Simulation summary

formula, space group, case, method, work function Φ [eV]
Zr₆CuTe₂(101̄0) slab, P6̄2m, "outermost layer Zr, subsurface Te", r2SCAN, 3.6
CaCu5-type SrCu5, P6/mmm, "(10-11) surface, ending in Cu over Cu and Cu", r2SCAN, 4.2
MgNiIr, Imma, "(101) surface, ending in Mg over NiIr2", r2SCAN, 3.1
ScMg3Au2, Pmc21, "(011) surface, ending in Mg over Au", r2SCAN, 3.6
YScSb, P4/nmm, "(101) surface, ending in Sb over Sc", r2SCAN, 4.1
Bi4As3S, Pm, "(100) surface, ending in As over S", r2SCAN+rVV10, 5.1
Y₂AlSi₂(001) slab, Immm, "outermost layer Y, subsurface AlSi₂", r2SCAN, 2.5
TiPt8, I4/mmm, "(110) surface, ending in 3 Pt over TiPt2", r2SCAN, 5.4